DFT results

Calculations on gaseous NbCl5(OMe2) (name: pentachloro(dimethyl ether)niobium) with PBE0-D3(BJ)//ωB97X-D3(BJ) (remark: not checked against measurements) yield a VIE of 10.08 eV, an adiabatic ionization energy of 9.39 eV, an E(neutral) − E(anion) with both at the neutral equilibrium geometry of 2.50 eV, an electron affinity (adiabatic) of 2.88 eV and a first VDE of the corresponding monoanion of 3.11 eV.
Calculations on the (N(O) + Ti(Hf)) complex in HfO₄Zr (Pc, No. 7) (polar orthorhombic phase, Hf and Zr in alternate (001) planes, charge 0, spin 1/2, on the O site with 2 Hf and 1 Zr at a mean 2.11 Å, about C1 symmetry, nucleus: N with 1 Ti at 1.94 Å, 1 Hf at 2.26 Å and 1 Zr at 2.29 Å, part of the defect and with the most spin) with HSE06 (remark: this charge is never the stable one) yield a ¹⁴N principal hyperfine coupling constant (smallest in magnitude) of -15.6 MHz, a ¹⁴N principal hyperfine coupling constant (middle by magnitude) of -15.9 MHz, a principal ¹⁴N hyperfine coupling constant of largest magnitude of 94.4 MHz and a core polarisation term of the ¹⁴N isotropic HFCC of -38.8 MHz.
Calculations on the etch step (*Ge)(*GeH)2Ge(OH) + H2O(g) + H2O(g) → (*Ge)(*GeH)Ge(OH)2 + *GeH2 + H2O(g) (H2O breaking the Ge-Ge chain bond, with a second H2O as the proton's relay) on Ge(110), with one H on each top Ge atom (1.36 nm² cell) with transition-state theory on HSE06-D3(BJ)//r2SCAN+rVV10 with a ωB97M-V cluster correction (remark: r2SCAN+rVV10 missed its lab check on barriers; a lower path may exist) yield a common logarithm of the rate coefficient in s⁻¹ for crossing the barrier from the adsorbed state at 25 °C of -29.3, a common logarithm of the rate coefficient in s⁻¹ for crossing the barrier from the adsorbed state at 250 °C of -11.9 and a common logarithm of the rate coefficient in s⁻¹ for crossing the barrier from the adsorbed state at 600 °C of -2.7.
Calculations on an In atom (with a share of the trapped electrons; neighbours O at 2.09, 2.12, 2.27 and 2.38 Å; nearest metal In at 3.05 Å; 1.94 Å from the defect) at an O vacancy holding one H (charge -1; as H on metal; the missing O was bonded to 4 In; nearest metals In at 1.9 Å, In at 2.2 Å, In at 2.4 Å, In at 2.4 Å and In at 3.4 Å) in In₂O₃ in the amorphous state with r²SCAN (remark: not checked against measurements; a learned potential made the glass; it may ionize in a larger cell; metals trap two of the electrons, and in HSE06 such forms are almost never as stable as charge +1; includes a lasting rearrangement of the glass; without the cell's charged background, about 0.2 eV higher per unit of positive charge; with the core hole its sign may differ) yield a ΔE_B(In 1s, initial state) with respect to the pristine-film In average of 0.11 eV and an initial-state In 1s core-level shift (CLS) from the same atom's binding energy in the pristine structure of 0.22 eV.
With PBEsol, we obtain for Sr-site co-substituted SrZrO₃ perovskite (1 Bi + 1 Na, 8-f.u. cell) (stress-free P1 cell, most stable ordering found, pseudocubic frame with a ≤ b ≤ c, single-domain state at 0 K, strain held fixed) (remark: the same calculation in r2SCAN+rVV10 missed its lab check; functionals give different space groups; the cell is polar, so this may be a frozen ferroelectric's response) a lowest principal static dielectric constant of 41.9, a middle principal value of the diagonalised static permittivity tensor of 48.2 and a largest principal static dielectric constant of 64.0.
Calculations on the nearest metal to an H on metal at interstitial H (charge -1) in amorphous In-Ga-Zn oxide (In:Ga:Zn = 2:1:2) with r²SCAN (remark: such values missed their lab check; a learned potential made the glass; some sites include a lasting rearrangement of the glass; most sites probably have a lower form) yield an absolute ⁷¹Ga C_Q (mean of 5 sites where that metal is Ga) of 16.1 MHz, a magnitude of the weakest ⁷¹Ga NMR quadrupolar coupling C_Q among 5 such Ga sites of 10.0 MHz, a highest gallium-71 quadrupolar coupling magnitude C_Q across 5 sites where the atom is gallium of 22.7 MHz and a 1σ spread in the absolute ⁷¹Ga quadrupole coupling constant C_Q across 5 sites where the atom is Ga of 5.8 MHz.
Calculations on an N atom (in C8H20N2Si; bonded to 2 C and Si) of reacted SiH2(NEt2)2 (split into C8H21N2Si (on Mo) and H (on Mo)) on bare Mo(110) (coverage 0.65 per nm²) with RPBE ΔSCF on r2SCAN+rVV10 geometries (remark: its lab check passed, but had no case like this; other products may be lower) yield an E_B(N 1s) (E_F = 0, calibrated to one experimental line) of 398.20 eV.
With ωB97M-V/SMD//B3LYP-D4 with 12 explicit outer waters, we obtain for the aqueous-phase ligand substitution [Cu(H₂O)₆]²⁺ + C₄H₅NO₄²⁻ → [Cu(C₄H₅NO₄)(H₂O)₂] + 4 H₂O (ligand, in any protonation state: L-aspartate) (remark: this method missed its lab check; the method's mean absolute error on like measurements is 2.5 log units) a log10 of the complex formation constant at 25 °C of 14.4 and a ΔG°_rxn(25 °C) of -82.2 kJ/mol.
Calculations on CH₃CH₂I* → CH₃CHI* + H* on Rh(111) with 2.5 Me-amd per nm² (1.57 nm² cell, Me-amd: N,N'-dimethylacetamidinate) with harmonic transition-state theory on rev-vdW-DF2 (remark: this method missed its lab check on clean surfaces' barriers; the barrier may be too high, as the path starts above the reactants' lowest state) yield a log10 k_fwd (s⁻¹) at 200 °C of 1.0, a log10 k_fwd (s⁻¹) at 300 °C of 2.9, a log10 k_fwd (s⁻¹) at 400 °C of 4.2 and a log10 of the site-normalized backward rate constant in s⁻¹ at unit coverages, 300 °C of 8.0.
With r2SCAN+rVV10, we obtain for the reaction Hf-O + H2 → Hf-H + H-O of one molecule with one Hf-O bond in HfAl₂O₅ in the amorphous state (product state for one 1.93 Å Hf–O bond chosen for a low-energy transition state, attacked Hf bonded to 7 O, leaving O bonded to 2 Hf with a bond angle of 150°) (remark: a learned potential made the glass; the attacked bond doesn't fully break) a Hf(attacked)–O(leaving) distance of 2.11 Å, a Hf···H separation of the attacked centre and the guest molecule's attacking atom of 1.84 Å, a distance between the attacking H of the molecule and the transferred H of 2.95 Å and an O···H distance (leaving atom to transferred atom) of 0.99 Å.
Calculations on the aqueous [Cr(NH₃)(H₂O)₅]²⁺ ion (octahedral, S = 2) with B3LYP-D4/C-PCM with no outer waters yield a chromium–ammonia bond length of 2.117 Å, a shortest Cr–O(aqua) bond length of 2.103 Å and a d_max(Cr–OH2) of 2.434 Å.
With optB86b-vdW on r2SCAN geometries, we obtain for Au(Si) in Si₂Zr (Cmcm, No. 63) (lowest-energy inequivalent site) (remark: not checked against measurements) a solution energy of Au relative to bulk Au and bulk Si of -0.11 eV.
With DD-PBE0 on r2SCAN geometries, we obtain for an interstitial Au in OSG (SiCOH) (a quarter of bridging linkages CH₂) (defect charge 0, ensemble average over cells) (remark: not checked against measurements; the glass is a bond-switching model) an E_m (10 Å, from lowest-energy site) of 0.68 eV.
Calculations on an O atom (bonded to 2 In and 1 Ga; 3.97 Å from the defect) at an O vacancy holding one H (charge -1; as H on metal; the missing O was bonded to 2 In and 2 Ga; nearest metals In at 1.8 Å, Ga at 2.0 Å, In at 2.1 Å, Ga at 2.5 Å and Ga at 3.7 Å) in amorphous In-Ga oxide (In:Ga = 1:2) with LAK on r2SCAN geometries (remark: such values missed their lab check; a learned potential made the glass; metals trap two of the electrons, and in HSE06 such forms are almost never as stable as charge +1) yield a ¹⁷O QCC (C_Q) of 3.96 MHz.
With r²SCAN, we obtain for an In atom (bonded to 6 O; 3.19 Å from the defect) at an O vacancy holding one H (charge -1; as H on metal; the missing O was bonded to 2 In and 1 Ga; nearest metals Ga at 1.6 Å, In at 1.7 Å, In at 2.4 Å, Zn at 3.3 Å and Zn at 3.7 Å) in amorphous phase of In-Ga-Zn-O with 5:1:6 cation stoichiometry (remark: such values missed their lab check, which had only other elements; a learned potential made the glass; it may ionize in a larger cell; metals trap two of the electrons, and in HSE06 such forms are almost never as stable as charge +1) a ¹¹⁵In C_Q of -199 MHz and an EFG asymmetry parameter η of 0.86.
With rev-vdW-DF2, we obtain for Al(C₂H₅)₃Cl(ads) → Al(C₂H₅)₃(ads) + Cl(ads) on Al/Cu-terminated η2-CuAl(001) in the b < c < a axis setting (remark: this method puts whole depositions too far uphill) a ΔE_rxn (species adsorbed separately) of -0.18 eV.